Compound; Symmetry; Case; Method; Result; expt.
stannite Cu2HgSnSe4; I-42m; Bi substituting for Sn, 1 in 5; DFT (r2SCAN); "unit-cell parameter a 5.867 Å; unit cell dimension c 11.59 Å; mean dopant-site bond length (CN = 4) 2.792 Å; relative variation of the volume per atom 1.004 %"; -
GaRhLa; P-62m; -; DFT (r2SCAN); "unit-cell parameter a 7.232 Å; unit cell dimension c 4.134 Å; crystallographic density D_x 8.289 g/cm3; mean distance to the closest neighbouring atom 2.813 Å; minimum distance between any two atoms 2.651 Å"; -
Pb6S2Se3Te; P3m1; Br at the Se position (site 1 of 3), substituted fraction x = 1/12; DFT (r2SCAN); "unit-cell parameter a 4.373 Å; unit cell dimension c 21.39 Å; mean dopant-site bond length (CN = 6) 3.230 Å; relative variation of the volume per atom 0.629 %"; -
AgCl (silver(I) chloride); P4_2/mnm; -; DFT (PBEsol); "unit-cell parameter a 7.057 Å; unit cell dimension c 4.280 Å; crystallographic density D_x 4.467 g/cm3; mean distance to the closest neighbouring atom 2.506 Å; minimum distance between any two atoms 2.506 Å"; AgCl (face centered cubic, Fm-3m): density 5.56 g/cm³